Computed values

Calculations on gaseous V(tBu)Cl3 (name: (tert-butyl)trichlorovanadium) with ωB97X-D3(BJ) yield a minimum stockholder (Hirshfeld) spin population at an individual Cl atom of 0.02 and a maximum Hirshfeld net spin (α − β) at any one chlorine centre of 0.03.